Computed values

* Ge2SnCl4F4 (space group C2/m): vdW-DF3-opt1 (remark: doubtful: it includes the strain energy of another functional's geometry) ΔH_mix relative to Ge2SnF8 (C2/m) and Ge2SnCl8 (C2/m) 11.75 meV/atom